DFT results

formula, symmetry, case, theory, result, expt.
Mn2NiZnSb, P-6m2, -, r²SCAN, V/N 16.2 A^3/atom, -
bismuth orthoborate, P6_322, -, r2SCAN+rVV10, D_calc 6.85 g cm⁻³; energy above the lowest-energy combination of other phases 47 meV atom⁻¹; cohesive energy 5.48 eV/atom, -
NaB4CN3, Cmcm, -, r²SCAN, E_f -0.98 eV/atom, -
CuCoF6, Pnn2, -, r²SCAN, E_f -1.89 eV/atom, -
CaY2Ni2Si4, Cmcm, -, r²SCAN, V/N 18.7 A^3/atom, -
Co3CrO4(OH)4, P212121, -, r²SCAN, D_calc 5.36 g cm⁻³; energy above the lowest-energy combination of other phases 54 meV atom⁻¹; cohesive energy 4.47 eV/atom, -
kesterite Cu2ZnSiTe4, -, -, r2SCANh, V/N 26.6 A^3/atom, -
Ce2OsIr3, P63/mmc, -, GGA-PBE, net spin moment 0.00 Bohr magnetons per atom, -
TmInO3, R32, -, r²SCAN, V/N 13.3 A^3/atom, -
Ce2Al3Sn3, Pmmm, -, r²SCAN, highest magnetic moment on any atom 0.81 μ_B; saturation magnetisation μ_0M_s 0.00 T; magnitude of the spin polarization at the Fermi level 0.0 %; energy gain of the FM state over the most stable alternative spin configuration -15 meV per magnetic atom, -
Cs2AuSn2, I-4, -, r²SCAN, V/N 44.6 A^3/atom, -
V2FePt3, P4/nmm, -, r²SCAN, V/N 14.2 A^3/atom, -
KBaCo2O4, I-4, -, r2SCAN+U, net spin moment 0.12 Bohr magnetons per atom, -
copper antimony disulphide, Pnma, -, DD-RSH-CAM with spin-orbit coupling, calculated DD-RSH-CAM minimum direct gap minus fundamental gap 0.05 eV, -
strontium diiodide, P2_1/c, -, HSE06, calculated bandgap energy 4.87 eV, -
Li2PbO3, C2/m, -, r²SCAN, net spin moment 0.00 Bohr magnetons per atom, -
Cs2InPaO5, Imma, -, r²SCAN, V/N 19.0 A^3/atom, -
Nb2CP MAX phase, -, -, GGA-PBE, V/N 13.7 A^3/atom, -
BiMoF6, Fm-3m, -, r²SCAN, V/N 20.0 A^3/atom, -
Cs2MgBr2Cl2, Pnma, -, HSEsol, net spin moment 0.00 Bohr magnetons per atom, -
FeO(OH), Cmc21, element: Fe, "r2SCAN+rVV10, calibrated", ⁵⁷Fe isomer shift 0.44 mm/s, -
Sc2O2(SO4), C222, -, PBE0, E_f -2.65 eV/atom, -
PbCdSe2, P6_3mc, -, r2SCAN+rVV10, V/N 29.3 A^3/atom, -
pseudo-hollandite TlCr5Se8, -, -, r²SCAN, net magnetization per magnetic atom after relaxation of the spin directions 3.00 μ_B, -
TaNiPt, Pmma, -, r²SCAN, V/N 14.6 A^3/atom, -
barium metatantalate, P4/mmm, -, "PET-OMAD, Reuss's bound at 300 K (on a structure that the potential relaxed and DFT didn't)", bulk modulus in the Reuss approximation at 300 K computed with a machine-learned force field 194 GPa, -
Sc2Pt3Sn3, P63/mcm, -, GGA-PBE, net spin moment 0.00 Bohr magnetons per atom, -
K2PdI6, I4/mmm, -, r2SCAN+rVV10, D_calc 4.69 g cm⁻³; cohesive energy 2.49 eV/atom, -
covellite copper(II) sulphide, P6_3/mmc, -, GGA-PBE, D_calc 4.60 g cm⁻³; energy above the lowest-energy combination of other phases -25 meV atom⁻¹; cohesive energy 3.49 eV/atom; D(EF) 0.30 per eV per atom, "density = 4.76 g/cm³ (covellite, natural, 0.14% Fe, 0.11% insoluble), cohesive energy = 670.2 kJ/mol (298.15 K, atomisation enthalpy at 298 K)"
Rb2CrBr4, P21/c, -, r2SCAN+rVV10, E_f -1.55 eV/atom, -
Bi2MnFeO6, Cm, -, r2SCAN+U+rVV10, highest magnetic moment on any atom 3.79 μ_B; saturation magnetisation μ_0M_s 0.09 T; energy gain of the FM state over the most stable alternative spin configuration -71 meV per magnetic atom, -
LuNbPd2Sn2, I-42d, -, r²SCAN, net spin moment 0.00 Bohr magnetons per atom, -